Simulation summary

cubic diamond (carbon), Te_C | HSE06 hybrid DFT (remark: this charge state isn't settled) | distance between Te and its nearest neighbor C in the +1 charge state: 1.89 Å | distance of the Te atom from the lattice site, charge +1: 0.13 Å | distance between Te and its nearest neighbor C in the 0 charge state: 1.91 Å | distance of the Te atom from the lattice site, charge 0: 0.23 Å | distance between Te and its nearest neighbor C in the -1 charge state: 1.98 Å | distance of the Te atom from the lattice site, charge -1: 0.57 Å